DFT-r2SCAN gives Nb5B6 in Cmmm (with b the longer of the a and b axes) (remark: not checked against measurements) a G/A (ballistic) across (001) of 0.567 ×10¹⁵ S/m², a G/A (ballistic) across (100) of 0.626 ×10¹⁵ S/m², a G/A (ballistic) across (010) of 0.583 ×10¹⁵ S/m², a G/A (ballistic) across (110) of 0.627 ×10¹⁵ S/m², a G/A (ballistic) across (101) of 0.584 ×10¹⁵ S/m² and a G/A (ballistic) across (011) of 0.567 ×10¹⁵ S/m². TASK predicts that Pt3Ge2 in Cmcm (remark: not checked against measurements; the lattice has imaginary phonons at 295 K in one or more functionals) has a G/A (ballistic) across (111) of 0.675 ×10¹⁵ S/m² and a mean ballistic G/A, averaged over all planes of 0.576 ×10¹⁵ S/m². LAK gives LuPdGe in Imm2 (r2SCAN structure, axes a < c < b) a G/A (ballistic) across (111) of 0.369 ×10¹⁵ S/m². DFT-r2SCAN gives CoPtO2 delafossite (remark: not checked against measurements) a G/A (ballistic) across (0001) of 0.00890 ×10¹⁵ S/m², a G/A (ballistic) across (10-10) of 0.413 ×10¹⁵ S/m², a G/A (ballistic) across (11-20) of 0.448 ×10¹⁵ S/m², a G/A (ballistic) across (10-11) of 0.409 ×10¹⁵ S/m² and a mean ballistic G/A, averaged over all planes of 0.339 ×10¹⁵ S/m². LAK gives Lu2Ni2Al in Immm (remark: not checked against measurements) a G/A (ballistic) across (111) of 0.596 ×10¹⁵ S/m² and a mean ballistic G/A, averaged over all planes of 0.551 ×10¹⁵ S/m².